First-principles data

BeMg3S4 [Cm]
functional: v2-sregTM
computed E_gap: 3.66 eV

ordered Mg0.2Zn0.8 [I4/m], on the lattice of MgAl4
functional: r2SCAN+D4
computed E_gap: 0.00 eV